the transfer of one hydrogen atom from CH3OH* to the surface, leaving CH2OH*, on Rh(211) initially covered with 1.7 EtCp groups/nm² (surface cell area 1.78 nm²) was studied in rev-vdW-DF2, where its C-H distance in the transition state (breaking bond) equals 1.44 Å, its magnitude of the transition state's imaginary frequency (rigid slab) equals 828 cm-1, its net Bader charge on the adsorbate in the transition state equals -0.05 e and its zero-point correction to the forward barrier equals -0.16 eV.